Calculated properties

* low-density amorphous InGaZnO4 (4.75 g/cm³), 24 In atoms, quenched, defect-free, sample ID 2: DFT-r2SCAN (remark: not checked against measurements; a learned potential made the glass) initial-state In 1s XPS shift (std. dev. over atoms) 0.25 eV, lowest initial-state In 1s BE shift relative to the site average -0.53 eV, most positive initial-state In 1s chemical shift from the average binding energy of these indium atoms 0.41 eV
* amorphous mixed oxide of indium, gallium and zinc in the atomic proportions 1:4:1, 12 In atoms, quenched, defect-free, sample ID 2: DFT-r2SCAN (remark: not checked against measurements; a learned potential made the glass) initial-state In 1s XPS shift (std. dev. over atoms) 0.32 eV, lowest initial-state In 1s BE shift relative to the site average -0.43 eV, most positive initial-state In 1s chemical shift from the average binding energy of these indium atoms 0.49 eV
* amorphous mixed oxide of indium, gallium and zinc in the atomic proportions 1:3:2, 12 In atoms, quenched, defect-free, sample ID 5: DFT-r2SCAN (remark: not checked against measurements; a learned potential made the glass) initial-state In 1s XPS shift (std. dev. over atoms) 0.26 eV, lowest initial-state In 1s BE shift relative to the site average -0.41 eV, most positive initial-state In 1s chemical shift from the average binding energy of these indium atoms 0.43 eV